Simulation summary

formula & space group & functional & result \\
\hline
Y2SiSe & I41/amd & DFT (r2SCAN) & unscreened Drude plasma frequency ħω_p 1.84 eV; lowest bulk plasmon energy 15.67 eV; α_s (opaque sample) 60 %; luminous transmittance T_lum for a 10 nm thin film 43 %; spectral width of the hyperbolic regime 0.00 eV; average interband contribution to Im(ε) in the 800–2500 nm range 15 \\
BiGa2Sb & I-42d & r2SCAN+rVV10 & Fermi-level density of states 0.003 per eV per atom \\
SiN2 & Pa-3 & DFT (r2SCAN) & K/G 0.95; longitudinal speed of sound 14.1 km s⁻¹; transverse sound velocity 9.31 km s⁻¹; mean sound speed 10.2 km s⁻¹; θ_D 1564 K; κ_min 4.8 W/(m·K) \\
Ba2PtCmO6 & Fm-3m & DFT (r2SCAN) & d_NN(Pt–O) 2.00 Å; d_NN(Cm–O) 2.22 Å; d_NN(Ba–O) 2.99 Å \\
Sc10Bi3Te3 & P-62m & DFT (r2SCAN) & single-crystal elastic constant C11 130 GPa; single-crystal elastic constant C12 64.0 GPa; single-crystal elastic constant C13 31.8 GPa; single-crystal elastic constant C33 140 GPa; single-crystal elastic constant C44 28.9 GPa \\
rock-salt ScSe & Fm-3m & DFT (r2SCAN) & bulk modulus B_0 89 GPa \\
CoFeAs6 & C2/m & hybrid DFT (HSE06) & calculated electronic band gap 0.00 eV \\
SrCaMg2Bi4 & I4mm & r2SCAN+rVV10 & imaginary part of the interband dielectric function at 3 eV 19; imaginary part of the interband dielectric function at 5 eV 7.6 \\